DFT results

Formula & Space group & System & Theory & Result \\
\hline
AlB2 & P6/mmm & at 300 K & DFT (r2SCAN) & cubic forces at classical thermal displacements percent of harmonic 14; four phonon percent of heat carrying phonons scattering 6; tunnelling percent of conductivity 1 \\
orthorhombic CrYS$_{3}$ & Pnma & temp. 600 K & DFT (r2SCAN) & lattice thermal conductivity 1.5 W/(m K); isotopically pure lattice thermal conductivity 1.5 W/(m K); lattice thermal conductivity in 100 nm grains 1.4 W/(m K); lattice thermal diffusivity 0.72 mm²/s; isochoric heat capacity 2.12 MJ/(m³ K); heat capacity weighted anharmonic linewidth percent of frequency 3.8 \\
X2-Lu$_{2}$SiO$_{5}$ & - & - & DFT (r2SCAN) & rms displacement along one axis at 0 K (Lu) 0.030 Å; rms displacement along one axis at 0 K (Si) 0.039 Å; rms displacement along one axis at 0 K (O) 0.056 Å \\
triclinic Ni$_{9}$ZnO$_{10}$ & P-1 & - & r²SCAN+U & rms displacement along one axis at 298 K (Zn) 0.068 Å; rms displacement along one axis at 298 K (Ni) 0.060 Å; rms displacement along one axis at 298 K (O) 0.069 Å \\